Computed values

1. Cd8 Mg7 S8 Se8 Sn1 in No. 8: HSEsol bandgap calculated with spin–orbit coupling (SOC) 1.97 eV, mass density 4.21 g/cm^3, energy above the lowest-energy combination of other phases 80 meV atom⁻¹
2. Ba2 O24 Ti11 in No. 2: HSE06 bandgap calculated with spin–orbit coupling (SOC) 4.24 eV, mass density 4.44 g/cm^3, energy above the lowest-energy combination of other phases 54 meV atom⁻¹
3. Bi7 Ga16 S32 Ta1 in No. 79: r2SCANh bandgap calculated with spin–orbit coupling (SOC) 1.58 eV, mass density 4.55 g/cm^3, energy above the lowest-energy combination of other phases 48 meV atom⁻¹
4. Cd1 F24 Mn15 O4 in No. 8: r2SCAN+U bandgap calculated with spin–orbit coupling (SOC) 2.78 eV
5. Ag16 Al8 In8 O1 Se31 in No. 1: HSEsol bandgap calculated with spin–orbit coupling (SOC) 1.41 eV, mass density 5.48 g/cm^3, energy above the lowest-energy combination of other phases 39 meV atom⁻¹
6. Gd3ScTa12O36 in Cm: HSE06 bandgap calculated with spin–orbit coupling (SOC) 4.86 eV
7. Cs12 Hg11 Sb12 Se36 Zn1 in No. 8: HSEsol bandgap calculated with spin–orbit coupling (SOC) 1.48 eV, mass density 5.96 g/cm^3, energy above the lowest-energy combination of other phases 32 meV atom⁻¹
8. As12 Bi1 Sb3 Si8 Zn8 in No. 5: r2SCANh bandgap calculated with spin–orbit coupling (SOC) 1.30 eV, mass density 5.03 g/cm^3, energy above the lowest-energy combination of other phases 46 meV atom⁻¹
9. As16 Be15 Cd1 P16 Si16 in No. 1: r2SCANh bandgap calculated with spin–orbit coupling (SOC) 1.74 eV, mass density 3.45 g/cm^3, energy above the lowest-energy combination of other phases 17 meV atom⁻¹
10. TlAgGa2Al8S16 in I-4m2: HSE06 bandgap calculated with spin–orbit coupling (SOC) 2.94 eV, mass density 2.97 g/cm^3, energy above the lowest-energy combination of other phases 54 meV atom⁻¹
11. Ag16 Ga15 In1 S8 Se24 in No. 1: HSE06 bandgap calculated with spin–orbit coupling (SOC) 1.52 eV, mass density 5.35 g/cm^3, energy above the lowest-energy combination of other phases 4 meV atom⁻¹
12. Ag16 Bi1 Ga15 S24 Te8 in No. 1: r2SCANh bandgap calculated with spin–orbit coupling (SOC) 1.90 eV, mass density 5.19 g/cm^3, energy above the lowest-energy combination of other phases 44 meV atom⁻¹
13. Cs4 P7 S28 Sc4 Ta1 in No. 1: HSEsol bandgap calculated with spin–orbit coupling (SOC) 2.96 eV, mass density 2.86 g/cm^3, energy above the lowest-energy combination of other phases 12 meV atom⁻¹
14. La7 Lu1 Nb24 O72 in No. 8: HSE06 bandgap calculated with spin–orbit coupling (SOC) 3.30 eV
15. As1 Be8 Cd8 P31 Sn16 in No. 1: r2SCANh bandgap calculated with spin–orbit coupling (SOC) 1.63 eV, mass density 4.51 g/cm^3, energy above the lowest-energy combination of other phases 31 meV atom⁻¹
16. Ag7 Cu1 Ge4 S8 Se4 in No. 1: r2SCANh bandgap calculated with spin–orbit coupling (SOC) 1.39 eV, mass density 5.07 g/cm^3, energy above the lowest-energy combination of other phases 15 meV atom⁻¹
17. Sr15MgSn16O48 in I-42m: HSE06 bandgap calculated with spin–orbit coupling (SOC) 3.54 eV, mass density 6.36 g/cm^3, energy above the lowest-energy combination of other phases 19 meV atom⁻¹
18. Ba15 Ca1 O32 Sn8 in No. 8: r2SCANh bandgap calculated with spin–orbit coupling (SOC) 4.39 eV, mass density 6.53 g/cm^3, energy above the lowest-energy combination of other phases 18 meV atom⁻¹
19. Al7 O44 Te16 Y1 in No. 1: r2SCANh bandgap calculated with spin–orbit coupling (SOC) 4.06 eV, mass density 5.00 g/cm^3, energy above the lowest-energy combination of other phases 24 meV atom⁻¹
20. Zr7SnMo16O64 in C2/m: HSE06 bandgap calculated with spin–orbit coupling (SOC) 4.51 eV
21. Ba8 Ge1 O24 Zn15 in No. 42: r2SCANh bandgap calculated with spin–orbit coupling (SOC) 1.91 eV, mass density 6.55 g/cm^3, energy above the lowest-energy combination of other phases 98 meV atom⁻¹
22. In7GaSi8O28 in C2: r2SCANh bandgap calculated with spin–orbit coupling (SOC) 4.66 eV, mass density 5.00 g/cm^3, energy above the lowest-energy combination of other phases 11 meV atom⁻¹
23. LiBi4Cu3W8O32 in P-1: HSE06 bandgap calculated with spin–orbit coupling (SOC) 2.03 eV, mass density 7.80 g/cm^3, energy above the lowest-energy combination of other phases 16 meV atom⁻¹
24. CaMg8Hg3Zn4S16 in I-4m2: r2SCANh bandgap calculated with spin–orbit coupling (SOC) 2.94 eV, mass density 3.67 g/cm^3, energy above the lowest-energy combination of other phases 54 meV atom⁻¹
25. NaAg7Cd16Ga8S32 in Cm: r2SCANh bandgap calculated with spin–orbit coupling (SOC) 2.29 eV, mass density 4.59 g/cm^3, energy above the lowest-energy combination of other phases 1 meV atom⁻¹
26. Ga36 N35 P1 in No. 156: r2SCANh bandgap calculated with spin–orbit coupling (SOC) 2.71 eV, mass density 6.09 g/cm^3, energy above the lowest-energy combination of other phases 31 meV atom⁻¹
27. MgCd7O8 in P3m1: HSE06 bandgap calculated with spin–orbit coupling (SOC) 1.43 eV, mass density 6.22 g/cm^3, energy above the lowest-energy combination of other phases 33 meV atom⁻¹
28. Pb8Ti15SiO48 in Cm: B3LYP bandgap calculated with spin–orbit coupling (SOC) 2.46 eV, mass density 6.03 g/cm^3, energy above the lowest-energy combination of other phases 69 meV atom⁻¹
29. Ag8BiMg16Ga7Te32 in I-42m: HSEsol bandgap calculated with spin–orbit coupling (SOC) 1.55 eV, mass density 4.92 g/cm^3, energy above the lowest-energy combination of other phases 25 meV atom⁻¹
30. O7 S1 Se8 Zr8 in No. 146: r2SCANh bandgap calculated with spin–orbit coupling (SOC) 2.47 eV, mass density 6.01 g/cm^3, energy above the lowest-energy combination of other phases 75 meV atom⁻¹
31. BaPb7Ti12O32 in Cm: HSE06+D3 bandgap calculated with spin–orbit coupling (SOC) 2.86 eV, mass density 6.34 g/cm^3, energy above the lowest-energy combination of other phases 46 meV atom⁻¹
32. O56 Sb1 V15 Zr8 in No. 146: HSE06 bandgap calculated with spin–orbit coupling (SOC) 4.07 eV